{"compound": "fourth transition state in the aqueous cleavage of the Si-O bond of SiF3-OSi(OH)2F (a cluster model of SiO2) by water", "system": "3 further explicit waters, in pure water, associative path; at this point: Si-O breaks", "method": "B3LYP-D4/C-PCM", "Si–O distance to the leaving group [Å]": 2.171, "magnitude of the imaginary frequency ν‡ [cm^-1]": 120}
{"compound": "pristine Cu(111)", "system": "reaction C4H9S* + H2 → BuSH + H* at a full inhibitor layer of butanethiol (bound by BuSH → C4H9S* + ½ H2; 6.1 per nm²), cell footprint 1.48 nm²", "method": "r2SCAN+rVV10", "remark": "this method missed its lab check on layers' densities and losses", "reaction energy from the separated reactants to the adsorbed products [eV]": 0.73, "net reaction energy with reactants and products at infinite separation [eV]": 1.69, "annealed-surface reaction energy, separated reactants to separated products [eV]": 1.40, "desorption energy of the gaseous by-product [eV]": 0.97}
{"compound": "non-crystalline SiCN hydrogenated to 39 at.% H (cell formula Si36N22C28H54)", "system": "one CH4 molecule, energetically preferred site in one glass model, centered 2.33 Å from the nearest atom of the unperturbed network, closest approach H–H at 2.15 Å, guest at rest", "method": "r2SCAN+rVV10", "remark": "the glass is a bond-switching model", "atoms-in-molecules (AIM) net molecular charge [e]": -0.02, "maximum intramolecular bond distance [Å]": 1.092, "largest single-atom displacement of the glass network [Å]": 0.17, "distortion energy of the glass matrix [eV]": 0.02}
{"compound": "amorphous InGaZnO_x (In/Ga/Zn molar ratio 2/2/1)", "system": "Ga atom (bonded to 4 O at 1.81 to 1.95 Å), sample 6, generated by quenching, no defect introduced", "method": "LAK on r2SCAN geometries", "remark": "such values missed their lab check; a learned potential made the glass", "⁷¹Ga QCC (C_Q) [MHz]": -20.9}
{"compound": "single chromium adatom on the hydrogen-terminated (111) surface of silicon (one hydrogen atom per top-layer atom)", "method": "r2SCAN+rVV10", "remark": "this method missed its lab check on barriers; may depend on the cell and k-mesh", "lowest-barrier direction's hop activation energy [eV]": 0.188}
{"compound": "gas-phase dissociative ionization e⁻ + C2F5CH=CH2 → CF3CF2CHCH⁺ (rearranged) + H + 2 e⁻", "system": "parent molecule: 3,3,4,4,4-pentafluoro-1-butene", "method": "B2GP-PLYP-D3(BJ)//ωB97X-D3(BJ)", "remark": "this method's mean absolute error is over its lab check's limit", "0 K thermochemical limit for the reaction [eV]": 13.17}
{"compound": "otherwise H-covered Si(001)-(2×1) with SB steps (rebonded)", "system": "reaction Ge2H6(g) → GeH3* + GeH3* (dissociative adsorption) at two neighbouring rebonded atoms at a step's foot (bare Ge and bare Ge), cell cross-section 4.73 nm² parallel to the surface", "method": "HSE06-D3(BJ)//r2SCAN+rVV10", "remark": "not checked against measurements", "E_ads of the unreacted molecule (negative = bound) [eV]": -0.71, "energy of reaction, from isolated reactants to product [eV]": -2.61}
{"compound": "graphite (0001) substrate", "system": "one impact of a neutral 36 eV Ar atom, incidence ⊥ surface, two top-layer C atoms 0.70 and 0.72 Å off the incident axis, slab T = 0 K, depth from the top host atom (+ below, − above)", "method": "r2SCAN molecular dynamics", "remark": "one trajectory, not a mean", "potential energy change ΔV at 66.8 fs along the trajectory [eV]": 24.85, "potential energy change ΔV at 93.7 fs along the trajectory [eV]": 18.84, "potential energy change ΔV at 113.4 fs along the trajectory [eV]": 17.45, "potential energy change ΔV at 128.3 fs along the trajectory [eV]": 16.89, "potential energy change ΔV at 144.3 fs along the trajectory [eV]": 10.88, "potential energy change ΔV at 185 fs along the trajectory [eV]": 14.75}
{"compound": "clean α-Al2O3(0001) slab", "system": "C atom (in C5H7O2; bonded to O and 2 C; one of 2 alike) of reacted acetylacetone (enol) (split into C5H7O2 (on Al) and H (on O)), adsorption density 0.73 nm⁻²", "method": "r2SCAN ΔSCF on r2SCAN+rVV10 geometries", "remark": "not checked against measurements; other products may be lower; less sure, as electrons probably drifted into a level that the hole pulls down", "shift in carbon 1s binding energy from that of carbon bonded to O and 2 C in gaseous acetylacetone at heavy-atom distances of 1.31, 1.38 and 1.49 Å [eV]": -0.34, "final-state (screening) part of the C 1s shift (relative to C bonded to O and 2 C in gaseous Hacac, 1.31, 1.38 and 1.49 Å from its heavy neighbours) [eV]": -1.16}
{"compound": "the reaction MoOCl4* → MoCl4* + O* on Mo(110) precovered with 23.2 B per nm²", "system": "1.12 nm² cell", "method": "harmonic transition-state theory on optB88-vdW//rev-vdW-DF2", "remark": "the same calculation in rev-vdW-DF2 missed its lab check on clean surfaces' barriers; an adsorbed state may be short-lived; an earlier saddle may be higher; may be too fast, as any rise to the separated fragments isn't counted", "lg(k_fwd/s⁻¹) at 200 °C": 2.9, "lg(k_fwd/s⁻¹) at 300 °C": 4.7, "lg(k_fwd/s⁻¹) at 400 °C": 6.0}
{"compound": "amorphous ternary oxide containing gallium and zinc in a mole ratio of 2 to 1", "system": "O atom (bonded to 3 Ga; 2.68 Å from the defect) at interstitial H (charge -1; as H on metal; nearest metals Ga at 1.7 Å, Ga at 1.8 Å, Ga at 3.2 Å, Ga at 3.3 Å and Ga at 3.6 Å)", "method": "LAK on r2SCAN geometries", "remark": "such values missed their lab check; a learned potential made the glass; usually not the lowest form at this charge; includes a lasting rearrangement of the glass", "¹⁷O QCC (C_Q) [MHz]": 5.61}
{"compound": "amorphous ternary oxide containing indium and gallium in a mole ratio of 3 to 1", "system": "O atom (bonded to 3 In; 2.16 Å from the defect) at interstitial H (charge -1; as a hydroxyl; nearest metals Ga at 2.5 Å, In at 2.6 Å, In at 2.9 Å, Ga at 3.0 Å and In at 3.1 Å)", "method": "LAK on r2SCAN geometries", "remark": "such values missed their lab check; a learned potential made the glass; metals trap two of the electrons, and in HSE06 such forms are almost never as stable as charge +1", "¹⁷O QCC (C_Q) [MHz]": 4.58}
{"compound": "polar orthorhombic (space group No. 29) ZrO2 co-substituted with Y (6.25% of cation sites) and Ga (6.25% of cation sites) plus compensating O-site vacancies (3.12% of O sites)", "system": "zero stress, single Zr28Y2Ga2O62 SQS, single domain, axis 1 ∥ long axis, axis 3 ∥ P (fluorite reference)", "method": "r2SCAN+rVV10", "remark": "not checked against measurements", "e31 [C/m2]": 1.33, "e32 [C/m2]": -1.76, "e15 [C/m2]": 0.01, "e24 [C/m2]": 0.93}
{"compound": "rutile polymorph of TiO2", "system": "(100) film at -0.5% biaxial strain, space group Pnnm, the ideal rutile cell's axes", "method": "DFT-LDA", "remark": "the same calculation in PBEsol on the r2SCAN+rVV10 structure missed its lab check", "high-frequency dielectric constant along a": 7.45, "bb component of the electronic dielectric tensor": 7.36, "ε∞ along c": 8.85}
{"compound": "metathesis reaction NbCl5 + SiH(CH3)3 → NbHCl4 + SiCl(CH3)3 in the gas phase", "method": "PBE0-D3(BJ)//ωB97X-D3(BJ)", "remark": "not checked against measurements", "H(TS) − H(separated reactants) at 298 K on the singlet (S = 0) surface [kJ mol⁻¹]": 35.5}
{"compound": "Y5Si3H", "space_group": "P63/mcm", "system": "r2SCAN structure", "method": "HSE06 hybrid DFT", "remark": "a lower, magnetic state may exist", "⟨vF⟩ [×10⁵ m/s]": 3.42}
{"compound": "baddeleyite (ZrO2)", "system": "point defect As_O, charge 0, spin 1/2, on the O site with 3 Zr at a mean 2.09 Å, about C1 symmetry, nucleus: As with 4 Zr at 2.49 to 2.83 Å and 3 O at 2.60 to 2.81 Å, part of the defect and with the most spin", "method": "PBEsol on HSE06 geometries", "remark": "this charge is never the stable one; the isotropic part lacks core polarization; in a test radical the isotropic part was over 25% off the all-electron value", "A_iso(⁷⁵As) [MHz]": 18.7, "⁷⁵As anisotropic hyperfine constant b (A∥ = a + 2b) [MHz]": 199}
{"compound": "Al(CH3)BrCl adsorbed on the (110) facet of Al3Ta with Al as the terminating layer", "method": "optB88-vdW//rev-vdW-DF2", "remark": "the same calculation in rev-vdW-DF2 missed its lab check on binding energies", "harmonic free energy of adsorption at 10 Pa and 200 °C [eV]": -0.69, "harmonic free energy of adsorption at 10 Pa and 300 °C [eV]": -0.42, "harmonic free energy of adsorption at 10 Pa and 400 °C [eV]": -0.15}
{"compound": "bare Co(0001) surface", "system": "S atom (bonded to H and C, and to 2 Co of the surface) of intact adsorbed MeSH, adsorption density 1.19 nm⁻²", "method": "RPBE ΔSCF on r2SCAN+rVV10 geometries", "remark": "not checked against measurements; at best metastable, as a reacted form is lower", "core-level S 2p3/2 binding-energy shift (relative to S bonded to H and C in gaseous MeSH, after adding the adsorbate-free surface's work function) [eV]": -0.75}
{"compound": "a stack of MoSe2, WSe2 and WSe2 (bottom to top) in AbA BaB CbC stacking", "system": "sites lettered from the bottom, anions in capitals, strained to a common lattice", "method": "rev-vdW-DF2", "remark": "not checked against measurements", "van der Waals gap between the facing atomic planes of layers 1 and 2 from the bottom [Å]": 3.167, "van der Waals gap between the facing atomic planes of layers 2 and 3 from the bottom [Å]": 3.184}
{"compound": "beta-Si3N4 (0001) surface, 6.0 NH2/nm² + 6.0 NH/nm²", "system": "reaction N-H* + SiMe2(NMe2)2 → N-SiMe2(NMe2)* + HNMe2 (first ligand exchange), cell cross-section 1.50 nm² parallel to the surface", "method": "r2SCAN+rVV10", "remark": "not checked against measurements", "E_ads of the unreacted molecule (negative = bound) [eV]": -0.61, "net reaction energy including product desorption, from separated reactants to separated products [eV]": -0.38, "E_rxn at the most stable site found (separated products vs. separated reactants) [eV]": -0.46, "energy of the adsorbed products relative to the separated reactants, before desorption [eV]": -0.73, "desorption energy of the gaseous product [eV]": 0.34}
{"compound": "H-covered (000-1) face of 4H-SiC", "system": "reaction SiH2(g) + H* → SiH3* (insertion in a surface bond) at a surface C atom, cell cross-section 0.98 nm² parallel to the surface", "method": "r2SCAN+rVV10", "remark": "not checked against measurements", "activation barrier relative to the adsorbed state [eV]": 0.43, "reverse reaction barrier [eV]": 2.94}
{"compound": "conversion of Ir(acac)(CO) to IrH(acac)I(CO) by vapor-phase oxidative addition of HI", "system": "acac: acetylacetonate", "method": "PBE0-D3(BJ)//ωB97X-D3(BJ)", "remark": "the same calculation in ωB97M-V missed its lab check on transition metals' reaction enthalpies", "enthalpy change of the reaction at 298 K [kJ mol⁻¹]": -241.4}
{"compound": "clean (001) surface of GaAs in the c(4×4)β structure", "system": "reaction Si2H6(g) → SiH3* + SiH3* (dissociative adsorption) at the two atoms of one dimer (bare As and bare As), middle dimer in its block, cell area 1.28 nm²", "method": "HSE06-D3(BJ)//r2SCAN+rVV10", "remark": "r2SCAN+rVV10 missed its lab check on barriers; other bonds change too", "reverse reaction barrier [eV]": 0.98}